First-principles data

monoclinic ordered Sn₀.₅Ge₀.₅Se₀.₇₅Te₀.₂₅ (Pm, monoclinic)
functional: LDA
mean electron mass: 0.35 m_e